DFT results

formula & case & theory & remark & result \\
\hline
methylated amorphous SiO2 (a model of SiOCH), with 2.8 Si-CH3 and 1.4 OH per nm², carrying the product of O-H* + Ru(EtCp)(dmpd) → O-Ru(EtCp)* + Hdmpd & reaction Ru(EtCp)* + H2 → RuH(EtCp)* + H* (with that H on an atom that held the fragment), surface cell area 1.45 nm², p = 10 Pa & transition-state theory on rev-vdW-DF2//r2SCAN+rVV10 & not checked against measurements; one patch of a glass that a learned potential made; the precursor's own reaction is doubtful; the slab may have a lower form & Arrhenius activation energy for reaction from the adsorbed state (250 °C) 0.90 eV; decadic logarithm of the rate coefficient in s⁻¹ for reaction out of the adsorbed state at 250 °C 4.4; log₁₀ of the forward reaction rate per surface site (s⁻¹) at 250 °C, back reaction ignored -2.9 \\
amorphous Si3N4 with 4.3 NH2 and 4.3 NH per nm² & reaction N-H* + Ru(tmm)(CO)3 → N-Ru(CO)3(tmm·H)* (Ru(tmm)(CO)3 = tricarbonyl(trimethylenemethane)ruthenium) at a full inhibitor layer of dichlorodimethylsilane (bound by SiMe2Cl2 + H* → SiC2H6Cl* + HCl; 2.6 per nm²), less one molecule per cell,, 1.16 nm² cell, gas at 10 Pa & transition-state theory on optB88-vdW//r2SCAN+rVV10 & not checked against measurements; from a constrained structure, not a true saddle; its edge-sharing tetrahedra may be unusually reactive; one patch of a glass that a learned potential made; the slab has a lower form; the true top may be higher; with estimated vibrations & Arrhenius activation energy for reaction from the adsorbed state (250 °C) 1.13 eV; decadic logarithm of the rate coefficient in s⁻¹ for reaction out of the adsorbed state at 250 °C 2.3; common logarithm of the rate coefficient for the reverse process (per second) at 250 °C 7.8; log₁₀ of the forward reaction rate per surface site (s⁻¹) at 250 °C, back reaction ignored -4.5 \\